Task: estimate the B2GP-PLYP-D3(BJ)//ωB97X-D3(BJ) result for the gas-phase ion-pair formation e⁻ + AsH → As⁺ + H⁻ + e⁻ (remark: not checked against measurements; an atom's spin-orbit lowering may be too small).
Answer: thermochemical threshold energy at 0 K 11.85 eV

Task: estimate the r2SCAN-D4//ωB97X-D3(BJ) result for fragmentation of a free RuBr molecule into Ru⁺ + Br⁻ by inelastic electron scattering (remark: not checked against measurements; an atom's spin-orbit lowering may be too small).
Answer: thermochemical threshold energy at 0 K 7.50 eV

Q: What does PBE0-D3(BJ)//ωB97X-D3(BJ) give for the gas-phase dissociative ionization e⁻ + CH2NHMe → NHMe⁺ (rearranged) + CH2 + 2 e⁻ (parent molecule: methylaminomethyl radical) (remark: not checked against measurements)?
A: The thermochemical threshold energy at 0 K is 10.32 eV.

Task: estimate the ωB97M-V//ωB97X-D3(BJ) result for the gas-phase ion-pair formation e⁻ + BMe2(NHMe) → BMe(NHMe)⁺ + CH3⁻ + e⁻ (remark: not checked against measurements).
Answer: thermochemical threshold energy at 0 K 10.14 eV

Task: estimate the ωB97M-V//ωB97X-D3(BJ) result for the gas-phase dissociative ionization e⁻ + SnH3(NMe2) → SnH3⁺ + NMe2 + 2 e⁻ (remark: not checked against measurements).
Answer: thermochemical threshold energy at 0 K 10.08 eV

Q: What does r2SCAN-D4//ωB97X-D3(BJ) give for the gas-phase dissociative electron attachment e⁻ + SbClBr → SbCl + Br⁻ (remark: not checked against measurements)?
A: The thermochemical threshold energy at 0 K is -0.55 eV.

Q: What does B2GP-PLYP-D3(BJ)//ωB97X-D3(BJ) give for the gas-phase dissociative electron attachment e⁻ + ZrCpBr2 → ZrBr2 + Cp⁻ (remark: not checked against measurements)?
A: The thermochemical threshold energy at 0 K is 3.12 eV.

Q: What does r2SCAN-D4//ωB97X-D3(BJ) give for the gas-phase dissociative electron attachment e⁻ + CuH(dmap) → Cu(dmap) + H⁻ (dmap: 1-dimethylamino-2-propoxo) (remark: not checked against measurements)?
A: The thermochemical threshold energy at 0 K is 2.00 eV.

Q: What does ωB97M-V//ωB97X-D3(BJ) give for the gas-phase dissociative ionization e⁻ + GeMe2I2 → GeMeI2⁺ + CH3 + 2 e⁻ (remark: not checked against measurements)?
A: The thermochemical threshold energy at 0 K is 10.42 eV.

Task: estimate the CCSD(T)//ωB97X-D3(BJ) result for the Sb(OH)2⁺ + O + 2e⁻ channel in electron ionization of gaseous SbO(OH)2 (remark: not checked against measurements).
Answer: thermochemical threshold energy at 0 K 10.61 eV

Task: estimate the PBE0-D3(BJ)//ωB97X-D3(BJ) result for the gas-phase dissociative ionization e⁻ + Rh(SiH3)(CO)3 → Rh(CO)3⁺ + SiH3 + 2 e⁻ (remark: not checked against measurements).
Answer: thermochemical threshold energy at 0 K 10.30 eV

Task: estimate the B2GP-PLYP-D3(BJ)//ωB97X-D3(BJ) result for the Al(NH2)2⁺ + Cl + 2e⁻ channel in electron ionization of gaseous AlCl(NH2)2 (remark: not checked against measurements).
Answer: thermochemical threshold energy at 0 K 11.80 eV

Task: estimate the r2SCAN-D4//ωB97X-D3(BJ) result for the gas-phase ion-pair dissociation e⁻ + MoHF2 → MoF2⁺ + H⁻ + e⁻ (remark: not checked against measurements).
Answer: thermochemical threshold energy at 0 K 10.86 eV

Q: What does B2GP-PLYP-D3(BJ)//ωB97X-D3(BJ) give for the gas-phase dissociative electron attachment e⁻ + GeMe2(NH2) → GeMe2⁻ + NH2 (remark: not checked against measurements)?
A: The thermochemical threshold energy at 0 K is 2.05 eV.

Q: What does r2SCAN-D4//ωB97X-D3(BJ) give for the gas-phase dissociative electron attachment e⁻ + GaMe2(NHMe) → GaMe(NHMe) + CH3⁻ (remark: not checked against measurements)?
A: The thermochemical threshold energy at 0 K is 3.15 eV.

Q: What does PBE0-D3(BJ)//ωB97X-D3(BJ) give for the gas-phase dissociative ionization e⁻ + AlCl2(AsH3) → AlCl2 + AsH3⁺ + 2 e⁻ (remark: not checked against measurements)?
A: The thermochemical threshold energy at 0 K is 10.18 eV.

Task: estimate the PBE0-D3(BJ)//ωB97X-D3(BJ) result for the gas-phase DEA reaction C6F12O + e⁻ → CF3CFC(O)CF(CF3)2 + F⁻ (parent molecule: perfluoro(2-methyl-3-pentanone)) (remark: not checked against measurements).
Answer: thermochemical threshold energy at 0 K 1.08 eV

Q: What does B2GP-PLYP-D3(BJ)//ωB97X-D3(BJ) give for dissociative electron attachment to gas-phase Fe(CO)3(OH2) producing Fe(CO)3⁻ and H2O (remark: not checked against measurements; spin-contaminated; a ground state's spin is unsure)?
A: The thermochemical threshold energy at 0 K is -1.18 eV.

Q: What does r2SCAN-D4//ωB97X-D3(BJ) give for the gas-phase ion-pair formation e⁻ + MoOCl(NEt2) → MoOCl⁻ + NEt2⁺ (rearranged) + e⁻ (remark: not checked against measurements; a ground state's spin is unsure)?
A: The thermochemical threshold energy at 0 K is 7.26 eV.

Task: estimate the r2SCAN-D4//ωB97X-D3(BJ) result for the gas-phase DEA reaction SiFI + e⁻ → SiF + I⁻ (remark: not checked against measurements).
Answer: thermochemical threshold energy at 0 K 0.13 eV

Task: estimate the PBE0-D3(BJ)//ωB97X-D3(BJ) result for the gas-phase dissociative ionization e⁻ + HfEtCl → HfCl⁺ + C2H5 + 2 e⁻ (remark: not checked against measurements; the spin-orbit correction may lower a closed shell slightly too much).
Answer: thermochemical threshold energy at 0 K 9.77 eV

Task: estimate the PBE0-D3(BJ)//ωB97X-D3(BJ) result for the gas-phase dissociative electron attachment e⁻ + MnI3 → MnI2 + I⁻ (remark: not checked against measurements).
Answer: thermochemical threshold energy at 0 K -2.04 eV

Task: estimate the ωB97M-V//ωB97X-D3(BJ) result for the gas-phase dissociative electron attachment e⁻ + PH2(OEt) → PH2⁻ + OEt (remark: not checked against measurements; a structure keeps a stray imaginary mode).
Answer: thermochemical threshold energy at 0 K 2.14 eV

Q: What does ωB97M-V//ωB97X-D3(BJ) give for the gas-phase ion-pair process e⁻ + HfCl(NH2) → HfCl⁺ + NH2⁻ + e⁻ (remark: not checked against measurements; the spin-orbit correction may lower a closed shell slightly too much; spin-contaminated)?
A: The thermochemical threshold energy at 0 K is 10.86 eV.

Task: estimate the PBE0-D3(BJ)//ωB97X-D3(BJ) result for the gas-phase ion-pair dissociation e⁻ + SiH2FI → SiHFI⁺ + H⁻ + e⁻ (remark: not checked against measurements).
Answer: thermochemical threshold energy at 0 K 10.91 eV

Task: estimate the ωB97M-V//ωB97X-D3(BJ) result for the SiH3⁻ + AlH2 fragmentation channel in DEA to gaseous AlH2(SiH3) (remark: not checked against measurements).
Answer: thermochemical threshold energy at 0 K 1.57 eV

Q: What does PBE0-D3(BJ)//ωB97X-D3(BJ) give for the GeH3⁻ + ZnCl fragmentation channel in DEA to gaseous Zn(GeH3)Cl (remark: not checked against measurements)?
A: The thermochemical threshold energy at 0 K is 1.34 eV.

Task: estimate the ωB97M-V//ωB97X-D3(BJ) result for the gas-phase dissociative electron attachment e⁻ + Ni(CO)3(SMe2) → Ni(CO)2(SMe2)⁻ + CO (remark: not checked against measurements; the double hybrid and the other functionals disagree).
Answer: thermochemical threshold energy at 0 K 0.89 eV

Task: estimate the PBE0-D3(BJ)//ωB97X-D3(BJ) result for the gas-phase ion-pair dissociation e⁻ + InF2(NH2) → InF(NH2)⁺ + F⁻ + e⁻ (remark: not checked against measurements).
Answer: thermochemical threshold energy at 0 K 8.99 eV

Task: estimate the CCSD(T)//ωB97X-D3(BJ) result for the gas-phase dissociative electron attachment e⁻ + TiCl(OMe) → Ti(OMe) + Cl⁻ (remark: not checked against measurements; a ground state's spin is unsure).
Answer: thermochemical threshold energy at 0 K 1.92 eV

Task: estimate the CCSD(T)//ωB97X-D3(BJ) result for the gas-phase dissociative electron attachment e⁻ + WF4Cl → WF3Cl + F⁻ (remark: not checked against measurements; a ground state's spin is unsure).
Answer: thermochemical threshold energy at 0 K 1.41 eV

Q: What does B2GP-PLYP-D3(BJ)//ωB97X-D3(BJ) give for the gas-phase dissociative electron attachment e⁻ + Mg(OH)(OiPr) → Mg(OH) + OiPr⁻ (remark: not checked against measurements)?
A: The thermochemical threshold energy at 0 K is 2.35 eV.